First-principles data

When the recoil ejection of TiCl from the surface of Cl-modified TiN(100) (8.4 Cl nm⁻² added to the bare surface) (kick along the outward normal to the group TiCl as a whole, which has 5 Ti-N bonds to the surface and whose Ti lies 2.21 Å below the highest atom, 0.71 nm² cell at 0 K) is calculated with RPBE on r2SCAN geometries (remark: not checked against measurements), the unrelaxed removal energy of neutral TiCl (all atoms fixed) is 6.81 eV.

When the O_{N}-Li_{Ga} associate in wurtzite gallium nitride (charge +1, spin 1, about C1 symmetry, nucleus: N with 3 Ga at 1.90 to 1.92 Å and 1 Li at 1.94 Å, 3.35 Å from the atom with the most spin) is calculated with PBEsol on HSE06 geometries, the a_iso(¹⁴N) is 2.95 MHz, the dipolar hyperfine coupling T of ¹⁴N (A∥ = A_iso + 2T) is 2.99 MHz, the quadrupolar coupling constant C_Q for nitrogen-14 is -1.07 MHz and the net spin within the atom's Voronoi cell is 0.141 electrons.

We ran LDA on PBEsol geometries on antisite disorder in Ni3Al (Pm-3m) (long-range order parameter 0.74, where 1 is ordered and 0 random, begun with parallel moments) (remark: any ferromagnetism of this host is weak, and may not be real) and found that its magnetic moment magnitude averaged over atoms is 0.08 Bohr magnetons and its highest absolute value of the atom-resolved magnetic moments m_i is 0.38 Bohr magnetons.

We ran HSE06 ΔSCF on r2SCAN+rVV10 geometries on an N atom (bonded to 2 C, and to Si of the surface) of intact adsorbed pyridine on clean Si(111) 2×2, adatom/rest-atom reconstructed (coverage 0.65 per nm²) (remark: not checked against measurements; the real surface's full reconstruction is left out) and found that its ΔE_B(N 1s) vs. N bonded to 2 C in the free pyridine molecule is -1.17 eV.